Simulation summary

(101) surface of Pca2_1 ZrO2, polar axis c, with water at a chemical potential of -1.5 eV from a free molecule's energy at 0 K, lowest termination found, mean of both sides, with H⁺ taken off on the polarization's positive face and H⁺ added on its negative one by r2SCAN+rVV10 (remark: this method missed its lab check) → surface energy 1.63 J/m²